First-principles data

Calculations on rhombohedral CsAg (R-3m, #166) with r2SCAN+rVV10 yield a net spin moment of 0.0 μB per atom.
Calculations on the orthorhombic Sr3Rh8B6(113) surface (Fmmm, #69) with r2SCAN meta-GGA yield a work function of 3.0 eV.
With our DFT code (r2SCAN), we obtain for GaAs, doped with 10^18.7 cm⁻³ Zn, grown at 800 °C with anion share 0 (remark: in holes, at the solubility limit) a log₁₀ of the upper limit on doping in cm⁻³ of 19.81.
With HSE06 defect energies with mass action, we obtain for MoS2–WS2 alloy (5% WS2) doped with Ta to 10^20.6 cm⁻³, grown at 900 °C, anion share 0.85 and a hydrogen partial pressure of 10^−4 bar, with a post-growth anneal at 675 °C (remark: hydrogen from H2 or its compound with the anion, whichever gives it the lower chemical potential; an upper limit) a common logarithm of the compensating charge per cubic centimetre of 12.
With r2SCAN+rVV10, we obtain for rhombohedral LiSr4N2I3 (R-3m, #166) a net spin moment of 0.0 μB per atom.
With r2SCAN+rVV10, we obtain for rhombohedral BaOsO5 (R32, #155) a calculated band gap of 2.2 eV.
With DFT (PBEsol), we obtain for trigonal Hf2N2Po (P-3m1, #164) a cell volume per atom of 17 A^3/atom.
Calculations on GaP with a GaAs content of 20% and beryllium doping of 10^18.95 cm⁻³, for a growth temperature of 1000 °C and an anion share of 0.45 with HSE (33% exact exchange) defect energies in mass action yield a log₁₀(p/cm⁻³) of 18.95 and a dopant supersaturation of -0.339 eV.
Calculations on the rhombohedral ZnSc2Ga2O7(10-14) surface (R3m, #160) with r2SCAN meta-GGA yield a specific surface energy of 1.4 J/m2.
Calculations on rhombohedral gallium oxyhydroxide (GaO(OH)) (R3m, #160) with r2SCAN meta-GGA (remark: without LO-TO splitting) yield an ω_max(Γ) of 2651 cm^-1.
With band alignment (HSE06, as a correction to r2SCAN+rVV10), we obtain for the (100) surface of BiCdO2Br (I4mm) (against: water) a HSE06 driving force for photocatalytic H₂ evolution at pH 7 of 0.93 eV, a HSE06 driving force for water oxidation at pH 7 of 0.53 eV and a min(HER margin, OER margin) at pH = 7 from HSE06 of 0.53 eV.
With VASP (LDA), we obtain for Ge knocked out of Ge at +2% strain a displacement energy E_d of 6.90 eV, an energy barrier for return of 0.488 eV and a defect-pair relaxation volume V_rel of -0.572 Å3.
With r2SCAN meta-GGA, we obtain for SnTaS2 (P63/mmc) a formation energy from the elements of -0.9 eV/atom.
Calculations on monoclinic ThTeF2 (P21/m, #11) with HSE06 hybrid DFT yield a calculated band gap of 2.4 eV.
With r2SCAN meta-GGA, we obtain for ReO3-type CaHfF6 a net spin moment of 0.0 μB per atom.
With DFT (PBE), we obtain for trigonal Ba2Rh (P-3m1, #164) a cell volume per atom of 44 A^3/atom.